First-principles data

tetragonal Sr$_8$BiSb$_5$ (I$\bar{4}$), neutral Sr-site vacancy (site 2 of 2), 28-atom cell, μ$_i$ = μ$_i$(pure element)
functional: r2SCAN+SOC
remark: doubtful: it includes the strain energy of another functional's geometry
formation energy: 3.6 eV

tetragonal Sr$_2$Rh$_2$GeSi (P4mm), neutral Sr-site vacancy (next to 4 Rh and 4 Si), 24-site supercell
functional: r2SCAN
density of states within about 0.4 eV of the Fermi level: 0.508 states/eV per atom